Calculated properties

According to r2SCAN, transgranular (lattice) diffusion of Cl in fcc Au (remark: this method missed its lab check) has a relative stability of substitutional Cl (energy above the lowest-energy Cl state there) of 0.19 eV and an E(Cl_Au + V_Au pair) − E(most stable Cl state there) of 0.00 eV.
According to r2SCAN, Cl diffusion in fcc Rh along the Σ3 (111) symmetric tilt grain boundary with tilt axis [1-10] (remark: this method missed its lab check) has a relative stability of substitutional Cl (energy above the lowest-energy Cl state there) of 0.00 eV, an E(Cl_Rh + V_Rh pair) − E(most stable Cl state there) of 0.22 eV and an E(Cl interstitial or interstitialcy) − E(most stable Cl state there) of 2.39 eV.